We ran ωB97M-V//r²SCAN+rVV10 on Zr(NMe2)4 adsorbed on chlorinated monoclinic HfO2(-111), with 2.3 terminal Cl and 6.9 bridging Cl per nm² (associative (non-dissociative) adsorption at 0.76 nm⁻²) (remark: not checked against measurements) and found that its adsorption energy (negative if bound) is -0.86 eV. We ran rev-vdW-DF2 on r²SCAN+rVV10 geometries on one He atom in OSG network (SiCOH) of composition Si30C10O55H30 with a third as many CH3 groups as silicon atoms (remark: not checked against measurements; the glass is a bond-switching model) and found that its solution energy at the most stable site (relative to the free gas, negative if bound, median of 5 cells) is -0.05 eV. When Pt on Ga's site in InGaZnO4 (space group P2/m) (with its cations ordered, net spin 1 μB at charge +2 and 0 μB at charge +1) is calculated with r²SCAN + one-dimensional multiphonon theory with HSE06 coupling (remark: one charge would lose its carrier to a band; other routes probably dominate; depends on where the coupling is taken; such values missed their lab check badly, and real capture can be far faster), the direct non-radiative multiphonon capture cross-section for electrons at 300 K, defect initially in charge state +2 is 1.8e-20 cm². When the reaction [S]* + ZrCl4 → Cl* + [S]ZrCl3* at a full inhibitor layer of butanethiol (bound by BuSH → C4H9* + S* + ½ H2; 2.7 per nm²) on bare W(110) (1.48 nm² cell) is calculated with r²SCAN+rVV10 (remark: not checked against measurements), the final-state energy with products adsorbed, relative to reactants at infinite separation is -0.73 eV and the reaction energy from the separated reactants to the separated products is 4.12 eV. When the reaction [C2H3O2]* + MoOF4 → F* + [C2H3O2]MoOF3 at a full inhibitor layer of acetic acid (bound by AcOH + NH2* → C2H3O2* + NH3; 4.3 per nm²) on amorphous Si3N4 with 4.3 NH2 and 4.3 NH per nm² (1.16 nm² cell) is calculated with optB88-vdW//r²SCAN+rVV10 (remark: not checked against measurements; its edge-sharing tetrahedra may be unusually reactive; one patch of a glass that a learned potential made; the slab has a lower form), the reaction energy from the separated reactants to the separated products is -0.09 eV. We ran r²SCAN + Landauer transport on Sc substituting for Al at the Σ11 (113)[1-10] symmetric tilt grain boundary in L12 Al3Sc (0.9 at/nm² of solute) (remark: this method missed its lab check on pure metals' clean boundaries; may not be converged) and found that its ΔγGB (specific resistance change from the clean GB) is -0.14 fΩ m², its RA product is 1.60 fΩ m², its average probability of electron reflection is 47.8 % and its Landauer G/A is 0.2986 ×10¹⁵ S/m². When an O atom (bonded to 3 In and 1 Ga at 1.89 to 2.55 Å) in amorphous indium-gallium oxide (1:1 In:Ga) (pristine structure from quench run 4) is calculated with r2SCAN meta-GGA (remark: such values missed their lab check; a learned potential made the glass), the ¹⁷O QCC (C_Q) is 3.15 MHz and the quadrupolar asymmetry is 0.58. When wurtzite Zn0.67Mg0.33O with Ce on 4.17% of the cation sites and compensating vacancies on 4.17% of the cation sites (stress-free, one quasi-random Zn28Mg16Ce2O48 cell) is calculated with r²SCAN+rVV10 (remark: not checked against measurements), the thickness-extensional coupling factor squared, k_t² is 12.5 %. When the V_O-H_i associate in disilicon dinitride oxide (space group Cmc21) (minimum-energy configuration at every charge state) is calculated with r2SCAN meta-GGA (remark: the supercell may bias an open shell's anisotropy; not checked against measurements), the minimum principal component of the elastic dipole tensor, charge state -2, Fermi level at the valence band maximum (positive for expansion) is -4.7 eV, the intermediate principal value of the force dipole tensor (elastic dipole, positive for dilation of the crystal) in the -2 charge state, EF at the valence band top is 4.2 eV and the P1 in the -2 charge state for EF = Ev (elastic dipole principal values ordered P1 ≥ P2 ≥ P3, positive for dilatation of the crystal) is 7.4 eV. We ran r²SCAN + Landauer transport on O at the (11-23)[1-100] symmetric tilt grain boundary in hcp Ru (interstitial, 3.63 solute atoms per nm²) (remark: this method missed its lab check on pure metals' clean boundaries; may not be converged) and found that its ΔγGB (specific resistance change from the clean GB) is 0.038 fΩ m², its RA product is 0.687 fΩ m², its average probability of electron reflection is 54.5 % and its Landauer G/A is 0.7927 ×10¹⁵ S/m². We ran r2SCAN meta-GGA on an O atom (bonded to 1 In and 2 Zn; 3.35 Å from the defect) at an O vacancy holding one H (charge +1; as H on metal; the missing O was bonded to 3 In; nearest metals In at 2.1 Å, In at 2.2 Å, In at 2.4 Å, In at 3.1 Å and In at 3.2 Å) in amorphous oxide with a metal composition of In:Ga:Zn = 4:2:3 (remark: not checked against measurements; a learned potential made the glass; without the cell's charged background, about 0.2 eV higher per unit of positive charge; with the core hole its sign may differ) and found that its O 1s BE shift (initial state only) vs. mean O BE of the defect-free film is -0.27 eV and its defect-induced initial-state shift in the O 1s binding energy of the same atom is 0.26 eV. We ran r²SCAN+rVV10//rev-vdW-DF2 on SiH2I2_ad → SiHI2_ad + H_ad on δ-Ni2Si (100) (Ni-terminated, axes b < a < c) (remark: not checked against measurements; an adsorbate has partly split) and found that its reaction energy with each species adsorbed separately is -0.46 eV. When nitrogen hopping between interstitial positions in silicon (path: the lowest for long-range travel, charge -1) is calculated with r2SCAN meta-GGA (remark: this method missed its lab check), the migration volume ΔVm = ∂Em/∂P is -8.3 Å3, the lowest slope of migration energy vs. tensile biaxial strain in the (001) plane among hop orientations is -46 meV/%, the strain derivative of the migration barrier for biaxial strain in the (001) plane (tensile positive), maximum over orientations is 282 meV/%, the smallest signed change in migration barrier per unit tensile strain over all orientations, uniaxial stress along [110] is -21 meV/% and the largest (most positive) strain coefficient of the migration energy among orientations, under uniaxial tension along [110] is 207 meV/%. We ran PBE0-D3(BJ)//ωB97X-D3(BJ) on gaseous WO(OMe) (name: methoxooxotungsten) (remark: not checked against measurements) and found that its ionisation energy (vertical) is 8.54 eV and its EA_vert is 1.17 eV. When B2 YAu (space group Pm-3m) (cell and coordinates from the r²SCAN meta-GGA) is calculated with r²SCAN + Boltzmann transport with a constant mean free path (remark: not checked against measurements), the orbital magnetoresistance with the field perpendicular to the current (three-axis average, field × mean free path = 100 T nm) is 0.65 %, the orbital magnetoresistance with the field perpendicular to the current (three-axis average, field × mean free path = 1000 T nm) is 19 %, the longitudinal orbital MR (three-axis average, field × mean free path = 100 T nm) is 0.25 % and the longitudinal orbital MR (three-axis average, field × mean free path = 1000 T nm) is 5.0 %. When gaseous Mo(NH3) (name: amminemolybdenum) is calculated with ωB97M-V//ωB97X-D3(BJ) (remark: a ground state's spin is unsure), the spin-state electronic energy gap (quintet minus septet) is 0.09 eV. We ran r²SCAN+rVV10 on the band of the Hf-Cl stretch of Cl bonded to Hf (2 modes per cell) at the reacting site after the step HfCl4 → HfCl3* + Cl* on clean Ge(100)-p(2×2) with buckled dimers (lateral cell size 1.3 nm²) (remark: the product may have lower forms) and found that its harmonic wavenumber of the lowest mode in the band is 381 cm-1, its harmonic wavenumber of the highest mode in the band is 397 cm-1, its ω_harm for an E-field along the surface normal is 396 cm-1 and its band position (harmonic, electric vector parallel to the surface) is 382 cm-1. When the C–C interstitial–interstitial complex in copper (space group Fm-3m) (supercell of 108 sites, d(C–C) = 4.38 Å, no host neighbors in common, CN(C–Cu) = 6 each) is calculated with r2SCAN meta-GGA, the change in relaxation volume upon pair formation is -0.2 Å3, the largest shift in position of any host atom is 0.13 Å, the QTAIM atomic charge q(C) is -0.93 e and the nearest C–Cu separation is 1.91 Å. We ran HSE06 hybrid DFT on the point defect H_P in gallium phosphide (charge state +2, H relaxed off-center) and found that its closest H···Ga contact distance among Ga atoms adjacent to H or to its site before relaxation is 1.63 Å and its distance r(H–Ga) for the 2nd to 4th nearest of the Ga atoms adjacent to H or to its site before relaxation is 3.07 Å. We ran LAK on r²SCAN geometries on an In atom (bonded to 5 O; 3.73 Å from the defect) at interstitial H (charge -1; as a hydroxyl; nearest metals In at 2.6 Å, In at 2.7 Å, Ga at 2.9 Å, Ga at 3.0 Å and Ga at 3.2 Å) in amorphous indium-gallium oxide (1:2 In:Ga) (remark: such values missed their lab check, which had only other elements; a learned potential made the glass; metals trap two of the electrons, and in HSE06 such forms are almost never as stable as charge +1; includes a lasting rearrangement of the glass) and found that its ¹¹⁵In quadrupolar coupling constant C_Q is -160 MHz. We ran PBE0-D3(BJ) on r²SCAN+rVV10 geometries on one Xe atom in silicon oxycarbide (amorphous, 9 at% C, 0 at% H, model formula Si42C10O64) (energetically preferred site in one glass model, centered 3.56 Å from the nearest atom of the unperturbed network, closest approach Xe–O at 3.57 Å) (remark: not checked against measurements; the glass is a bond-switching model) and found that its E(host + dissolved gas) − E(host) − E(free gas) is -0.44 eV. We ran r2SCAN meta-GGA on diffusion of the Si vacancy along the (103)[010] symmetric tilt grain boundary in C11b WSi2 (remark: not checked against measurements) and found that its diffusion barrier along [010] is 1.18 eV, its diffusion barrier along [-301] is 1.72 eV, its minimum migration barrier over directions, relative to the bulk value is 0.50 eV and its migration barrier in the easiest direction minus the bulk's, plus the segregation energy is -1.22 eV. We ran harmonic transition-state theory on r²SCAN+rVV10//rev-vdW-DF2 on the fragmentation of adsorbed SiH4 into adsorbed SiH3 and one hydrogen adatom on the Si-terminated (111) face of C54 TiSi2 precovered with chlorine at an areal density of 10.3 atoms/nm² (simulation cell of 1.36 nm² in the surface plane) (remark: the same calculation in rev-vdW-DF2 missed its lab check on clean surfaces' barriers; the layer has a lower arrangement that the search missed; the surface itself rearranges; counts from the reactant's rearranged layer; the top may be too high, as its layer is in a higher form than the reactant's; may include a further rebuilding of the surface) and found that its log10 of the reactive sticking coefficient at 300 °C, neglecting site blocking by the layer is -9.7. We ran a collision-limit estimate on r²SCAN-D4//PBE0-D3(BJ) on the gas-phase reaction [Pb(OMe)2]2 → 2 Pb(OMe)2 (remark: not checked against measurements) and found that its common logarithm of an upper bound on the high-pressure-limit rate constant in s⁻¹ at 200 °C is 1.0, its common logarithm of an upper bound on the high-pressure-limit rate constant in s⁻¹ at 300 °C is 4.2 and its common logarithm of an upper bound on the high-pressure-limit rate constant in s⁻¹ at 400 °C is 6.5.